Simulation summary

BeGeAsP [#9]
functional: DFT-r2SCAN
magnetic moment per atom: 0.00 μB/atom